With HISS, we obtain for In6AlAsSb6 in Imm2, No. 44 a hole conductivity effective mass (directional harmonic mean) of 0.228 m₀.